crystal & space group & method & states at Fermi level with spin-orbit coupling [per eV per atom] \\
\hline
hexagonal LaRhTl & P$\bar{6}$2m, hexagonal & DFT (r2SCAN) & 0.75 \\
Zr2BiP & R3m & DFT (r2SCAN) & 0.08 \\